Computed values

| crystal | space group | method | remark | enthalpy of mixing ΔH_mix from the Cm end members Hf₃Zr₃N₄ and Ti₃Zr₃N₄ [meV per atom] |
|---|---|---|---|---|
| Zr₃Ti₂HfN₄ | No. 8 | LAK | doubtful: it includes the strain energy of another functional's geometry | 18.18 |